Computed values

[DFT-r2SCAN] Ru3As7P5 (P1), +2% uniaxial strain parallel to [010]: softest optical mode frequency at q = 0 (negative if unstable) = 124.5 cm⁻¹
[HISS+SOC] IrO2 (P42/mnm): softest optical mode frequency at q = 0 (negative if unstable) = -91.55 cm⁻¹
[SevenNet-0 (machine-learned potential)] Ba2CdSbO6 (Fm-3m): softest optical mode frequency at q = 0 (negative if unstable) = -91.76 cm⁻¹
[PET-OMAD-S+D3(BJ) (machine-learned potential)] LaSeO (I4/mmm): softest optical mode frequency at q = 0 (negative if unstable) = 48.81 cm⁻¹, average κL at 300 K = 4.472 W/m-K, κL perpendicular to c at 300 K = 5.967 W/m-K, κph ∥ c at 300 K = 1.484 W/m-K, average lattice thermal conductivity of the isotopically pure crystal at 300 K = 4.526 W/m-K
[PET-OMAD-S (machine-learned potential)] ZrAl2Ga (I4/mmm): softest optical mode frequency at q = 0 (negative if unstable) = 86.94 cm⁻¹
[DFT-PBEsol] Li3NbSe2Te2 (Cmm2): softest optical mode frequency at q = 0 (negative if unstable) = 33.42 cm⁻¹, mean electronic dielectric constant ε∞ = 4.197, isotropically averaged refractive index n(λ → ∞) = 2.049
[DFT-PBEsol] Be4Zn2S3Se3 (P3m1): softest optical mode frequency at q = 0 (negative if unstable) = 46.25 cm⁻¹, mean electronic dielectric constant ε∞ = 6.042, isotropically averaged refractive index n(λ → ∞) = 2.458, ne − no = 0.057
[DFT-PBEsol] omega-Ti: softest optical mode frequency at q = 0 (negative if unstable) = 139.1 cm⁻¹, phonon-limited basal-plane resistivity at 300 K = 50.60 micro-ohm cm, phonon-induced electrical resistivity in the c direction at 300 K = 49.26 micro-ohm cm, λe-ph = 0.463, mean free path of electrons at 300 K = 3.173 nm [observed: Ti (hcp (α), P63/mmc): resistivity = 46.9 μΩ cm (single crystal, in the basal plane, 300 K); Ti (hcp, P63/mmc): electron–phonon coupling constant = 0.38; Ti (hexagonal, P63/mmc): resistivity = 48 μΩ cm (single crystal, along c, 298 K)]
[SevenNet-0 (machine-learned potential)] RhPt (P4/mmm): softest optical mode frequency at q = 0 (negative if unstable) = 78.01 cm⁻¹
[DFT-PBEsol] Ga3AlPAs3 (P3m1), (0001)-plane biaxial strain: +1%: softest optical mode frequency at q = 0 (negative if unstable) = 48.86 cm⁻¹
[DFT-r2SCAN] MgLaCuP2 (P3m1), -2.4% biaxial strain in the (11-20) plane: softest optical mode frequency at q = 0 (negative if unstable) = 90.08 cm⁻¹, mean electronic dielectric constant ε∞ = 12.19, isotropically averaged refractive index n(λ → ∞) = 3.492
[rVV10] GeClBr (Pnma), on the lattice of GeClI: softest optical mode frequency at q = 0 (negative if unstable) = 15.18 cm⁻¹
[HSE06+D3(BJ)] LiSe8 (C2/m): softest optical mode frequency at q = 0 (negative if unstable) = -27.43 cm⁻¹
[DFT-HSE06] cubic MgTi2O4, +2% uniaxial strain parallel to [001]: softest optical mode frequency at q = 0 (negative if unstable) = -84.84 cm⁻¹
[rVV10] 2H-WSe2 (P63/mmc), shear strain of +3% between the [11-20] and [0001] directions: softest optical mode frequency at q = 0 (negative if unstable) = 19.19 cm⁻¹
[DFT-PBEsol] Sb2SO6 (C2/c), biaxially strained by -2.25% in the (010) plane, cell otherwise fixed: softest optical mode frequency at q = 0 (negative if unstable) = 61.77 cm⁻¹, mean electronic dielectric constant ε∞ = 5.052, isotropically averaged refractive index n(λ → ∞) = 2.248